compound & method & remark & formation energy w.r.t. CH4(g) + H2(g) [eV] \\
\hline
cyclo[CH2CH2CH2CH2CH] adsorbed on Al/Ir-terminated IrAl(110) & rev-vdW-DF2 & this method missed its lab check & 3.57 \\